Simulation summary

Formula  Symmetry  Method  Remark  top zone-centre optical mode [1/cm]
Y5P4Sb  R-3m  DFT-PBEsol  without LO-TO splitting  311
FeNi2  P-62m  DFT-PBEsol  without LO-TO splitting  308
Hf2TaS3Se3  R3  rVV10  without LO-TO splitting  311
Pb2Sn2SeTe3  R-3m  DFT-PBEsol  without LO-TO splitting  134